{"formula": "CaAuIn3", "sg": "I4mm", "xc": "LDA", "theoretical band-gap energy [eV]": 0.00}
{"formula": "NbCo2Ag", "sg": "Pm-3m", "xc": "PBEsol", "bulk modulus K [GPa]": 193}
{"formula": "Mg4Pb4Te3SSe4", "sg": "P1", "xc": "r²SCAN", "remark": "doubtful", "m_e* [mₑ]": 0.29}
{"formula": "calcium titanate (CaTiO3)", "sg": "P4/mbm", "xc": "TASK", "theoretical band-gap energy [eV]": 2.83, "experiment": "CaTiO3 (Pnma): band gap = 3.6 eV (approximate)"}
{"formula": "Cs2K2CdAsP", "sg": "R-3m", "case": "R-3m-ordered, unlike-pair fraction 0%", "xc": "PBEsol", "volume [A^3/atom]": 40.7}
{"formula": "CsVAs2S7", "sg": "C2", "xc": "r²SCAN", "ΔH_f [eV per atom]": -0.60}
{"formula": "silver metavanadate (AgVO3)", "sg": "R-3", "xc": "r²SCAN", "theoretical band-gap energy [eV]": 1.59}
{"formula": "V5Ru4Pt", "sg": "P4/mmm", "xc": "LAK", "remark": "doubtful: it includes the strain energy of another functional's geometry", "ΔH_f [eV per atom]": -0.37}
{"formula": "Zr3Mo5", "sg": "Im-3m", "xc": "PBEsol", "bulk modulus K [GPa]": 189}
{"formula": "ordered W0.5Mo0.5Si2C3", "sg": "P3m1", "xc": "PBEsol", "volume [A^3/atom]": 11.1}
{"formula": "Ti2WAl2", "sg": "C2/m", "case": "external pressure of 5 GPa", "xc": "EAM (force field)", "remark": "doubtful: it relaxed to a cell whose proportions differ from the given one's by over 8%", "volume [A^3/atom]": 16.8}
{"formula": "ordered RbInAs0.75P0.25", "sg": "P1", "xc": "HSE06", "theoretical band-gap energy [eV]": 0.87}
{"formula": "Ag3NbSeTe3", "sg": "R3m", "xc": "vdW-DF3-opt2", "hole conductivity effective mass (directional harmonic mean) [mₑ]": 0.401}
{"formula": "SmCoGa", "sg": "P4/nmm", "xc": "PET-OMat-S (machine-learned potential)", "bulk modulus K [GPa]": 55}
{"formula": "GeSi4C4Sn", "sg": "Cm", "xc": "r²SCAN", "ΔH_f [eV per atom]": 0.19}
{"formula": "AuGeSb", "sg": "F-43m", "case": "+3% uniaxial deformation along [110]", "xc": "HSE12s", "theoretical band-gap energy [eV]": 0.00}
{"formula": "Sb6MoO12", "sg": "R-3", "xc": "PBEsol0", "stiffness matrix element C33 [GPa]": 111.2, "stiffness matrix element C44 [GPa]": 15.95, "Poisson's ratio (Voigt–Reuss–Hill average)": 0.262, "polycrystalline P-wave velocity [km/s]": 2.830, "shear sound speed (polycrystalline) [km/s]": 1.608, "Debye temperature from elastic wave velocities [K]": 213.1}
{"formula": "CdPb4S3Se2", "sg": "I4/mmm", "xc": "PET-OMAD-S (machine-learned potential)", "stiffness matrix element C44 [GPa]": 3.36, "Poisson's ratio (Voigt–Reuss–Hill average)": 0.342, "polycrystalline P-wave velocity [km/s]": 3.001, "shear sound speed (polycrystalline) [km/s]": 1.472, "Debye temperature from elastic wave velocities [K]": 166.4}
{"formula": "Ru7Ga3", "sg": "C2/m", "xc": "HSE06", "volume [A^3/atom]": 13.6}
{"formula": "HfMo2Se8", "sg": "P-3m1", "xc": "r2SCAN+D3(BJ)", "theoretical band-gap energy [eV]": 0.40}
{"formula": "FeCo2Ni2", "sg": "R3m", "case": "(0001) in-plane biaxial strain of -1.5%", "xc": "HSE06", "magnetic moment [Bohr magnetons per atom]": 1.77}
{"formula": "BaHfAs2O8", "sg": "P-3m1", "case": "in the unit cell of BaHfP2O8", "xc": "PBEsol", "m_e* [mₑ]": 0.48}
{"formula": "Ba2ZnO3", "sg": "P-3m1", "xc": "AM05", "remark": "doubtful: it includes the strain energy of another functional's geometry", "ΔH_f [eV per atom]": -1.87}
{"formula": "PbMgS2", "sg": "P3m1", "xc": "PBEsol", "volume [A^3/atom]": 27.7}